HSEsol gives a neutral O interstitial (O_i) in Ca3TaO6 (space group No. 148) (40-atom cell) a density of states within about 0.4 eV of the Fermi level of 0.386 states/eV per atom.